First-principles data

According to optB86b-vdW, Mn3Ni in Pm-3m (remark: doubtful) has a D(E) averaged from about 0.2 eV below to about 0.2 eV above EF of 1.381 states/eV per atom, a Fermi-surface average of vF of 2.702 10⁵ m/s, a GH of 147.3 GPa, a Hill Young's modulus EH of 376.5 GPa, an elastic modulus C11 of 406.2 GPa and an elastic modulus C12 of 221.0 GPa.
According to PBEsol on HSE06 bands+SOC, ZrPtGe in F-43m (at 1.5 GPa) has a directionally averaged electron mobility at 300 K of 66.94 cm2/V·s and a hole mobility at 300 K averaged over x, y and z of 183.5 cm2/V·s.
According to optPBE-vdW, M-type LuTaO4 (uniaxial strain ε = -0.5% along [001]) has a strain energy of 0.292 meV per atom and a uniaxial stress σ (positive in tension) of -1.331 GPa.
According to LDA (VWN), IrO3 in R-3c has a D(E) averaged from about 0.4 eV below to about 0.4 eV above EF of 0.558 states/eV per atom.
At the N12 level, LaIrSn3 in I4mm shows a lowest zone-center optical phonon frequency (negative if imaginary) of 65.56 cm⁻¹.
At the r²SCAN level, Be2Zn2STe3 in Pmm2 shows a lowest zone-center optical phonon frequency (negative if imaginary) of 51.38 cm⁻¹, an isotropic average of the lattice thermal conductivity tensor at 300 K of 9.343 W/m·K and an average lattice thermal conductivity of the isotopically pure crystal at 300 K of 9.813 W/m·K.
At the AM05 level, VCr7 in I4/mmm shows a mean atomic volume of 11 Å³/atom.
At the HSE level, CuGa3As2Se2 in P-4m2 (on the lattice of CuAl3As2Se2) shows a calculated band gap Eg of 1.0 eV.